Formula; Symmetry; Case; Theory; Volume per atom [Å^3/atom]
PtIn2GeO6; R3, #146; uniaxial strain ∥ [0001]: +1.2%; MACE-MPA-0 (machine-learned potential); 12.3